At the r2SCAN meta-GGA level, Ni2PdZn8 (Cmmm) shows a plasma frequency of 6.34 eV, a rms Fermi velocity of 7.64 ×10⁵ m/s, a resistivity times mean free path of 9.84 ×10⁻¹⁶ Ω m², a lowest plasma frequency of 6.08 eV, a highest plasma frequency of 6.76 eV and a resistivity times mean free path along best axis of 8.93 ×10⁻¹⁶ Ω m².
According to r2SCAN meta-GGA, CaLa2Mg (P4/mmm) has a plasma frequency of 2.23 eV, a rms Fermi velocity of 2.65 ×10⁵ m/s, a resistivity times mean free path of 28.6 ×10⁻¹⁶ Ω m², a lowest plasma frequency of 1.81 eV, a highest plasma frequency of 2.41 eV and a resistivity times mean free path along best axis of 25.8 ×10⁻¹⁶ Ω m².